Calculated properties

PBEsol gives Au substituting for Co in V3Co (space group Pm-3n) (1 in 8) a substitution energy of 0.74 eV.

r2SCAN+D3(BJ)-ATM gives a P_S center (4-fold site) in Sc3S4 (space group #2) (1-in-16 replacement) a substitution energy of 1.88 eV.